Calculated properties

hexagonal AlTaN2 in P63/mmc by r2SCAN -> density 10.42 g/cc, E_hull (compound itself excluded from the hull) 112 meV per atom, cohesive energy of the solid 6.65 eV atom⁻¹
orthorhombic YB2C2 in Pbam by r2SCAN -> atomic volume 11 Å3/atom
tetragonal Ta7S in P4/nmm by r2SCAN+D4 (remark: with spin-orbit coupling) -> E_hull (compound itself excluded from the hull) 33 meV per atom
orthorhombic MgB2C2 (100) surface in Pnnm by the study of adsorption in HSE06+D4 (starting from r2SCAN's structures) -> ΔE_ads of C (HSE06-D4) 4.52 eV
trigonal Na4Sn3GeP4 in P3m1 by r2SCAN+rVV10 -> shear modulus G 24 GPa, Young modulus 60 GPa
monoclinic SrCa2Zr6N9 in C2/m by r2SCAN -> E_f -1.8 eV atom⁻¹
monoclinic Na2ScInSe4 in P2/m by r2SCAN -> E_f -1.4 eV atom⁻¹
γ-germanium nitride in Fd-3m by r2SCAN (on a learned potential's structures, which DFT didn't relax again where its forces were small, with any size correction from that potential's own relaxations) (remark: here with no correction for the supercell's size) -> copper interstitial migration energy along the most favorable pathway 1.01 eV